Computed values

r2SCAN+D3(BJ) gives Na2AgAsSe4 (I-4) a directional harmonic mean hole mass ⟨1/m_h*⟩⁻¹ of 1.510 mₑ.
r2SCAN+D3(BJ) predicts that SnCaRb2O4 (#10) (remark: doubtful) has a directional harmonic mean hole mass ⟨1/m_h*⟩⁻¹ of 1.353 mₑ.
PBEsol+D3 predicts that RbGeAs (#156) (remark: doubtful: the gap is so narrow that the bands may be inverted) has a directional harmonic mean hole mass ⟨1/m_h*⟩⁻¹ of 0.178 mₑ.
r2SCAN predicts that CdPb4STe4 (#166) has a directional harmonic mean hole mass ⟨1/m_h*⟩⁻¹ of 0.262 mₑ.
LDA gives BaSb2Te4 (#166) (remark: doubtful: the gap is so narrow that the bands may be inverted) a directional harmonic mean hole mass ⟨1/m_h*⟩⁻¹ of 0.233 mₑ.
r2SCAN+SOC gives LuScInF7 (Amm2) a directional harmonic mean hole mass ⟨1/m_h*⟩⁻¹ of 3.364 mₑ.
HSE12+SOC gives In2WO6 (P-31m) (remark: doubtful) a directional harmonic mean hole mass ⟨1/m_h*⟩⁻¹ of 1.218 mₑ.
mBJ predicts that PbSn3Cl8 (#8) has a directional harmonic mean hole mass ⟨1/m_h*⟩⁻¹ of 2.093 mₑ.
PBEsol gives RhNaK2I4Br2 (#12) (remark: doubtful) a directional harmonic mean hole mass ⟨1/m_h*⟩⁻¹ of 2.842 mₑ.
r2SCAN+D3(BJ) gives ordered Si0.5Ge0.5S2 (#4) a directional harmonic mean hole mass ⟨1/m_h*⟩⁻¹ of 1.552 mₑ, a highest phonon frequency at q = 0 for the cell used in the calculation of 573.3 cm^-1 and an enthalpy of mixing ΔH_mix from the P21/c end members SiS2 and GeS2 of 0.472 meV/atom.
r2SCAN gives Hg3K3Rb3TeSe2 (#44) (remark: doubtful) a directional harmonic mean hole mass ⟨1/m_h*⟩⁻¹ of 0.719 mₑ.
HSE06 gives SrBaTe2O8 (#148) (remark: doubtful) a directional harmonic mean hole mass ⟨1/m_h*⟩⁻¹ of 3.166 mₑ.
PBEsol gives AgBO2 (#122) (remark: doubtful) a directional harmonic mean hole mass ⟨1/m_h*⟩⁻¹ of 2.343 mₑ.
r2SCAN gives CaBaH2O2At2 (#8) a directional harmonic mean hole mass ⟨1/m_h*⟩⁻¹ of 0.934 mₑ, a highest phonon frequency at q = 0 for the cell used in the calculation of 3759 cm^-1 and an enthalpy of mixing ΔH_mix from the C2/m end members CaHOAt and BaHOAt of 14.55 meV/atom.
TPSS predicts that Pb2SrBaO6 (#44) (remark: doubtful) has a directional harmonic mean hole mass ⟨1/m_h*⟩⁻¹ of 0.859 mₑ.
r2SCAN gives Bi2CaSO3 (#8) a directional harmonic mean hole mass ⟨1/m_h*⟩⁻¹ of 1.032 mₑ and a highest phonon frequency at q = 0 for the cell used in the calculation of 511.6 cm^-1.